DFT results

- Rb3La3US8 (space group R-3m): r2SCAN+rVV10 depth of the other spin channel's band edge below the valence band maximum 1.70 eV, E_CBM(opposite spin) − E_CBM 0.75 eV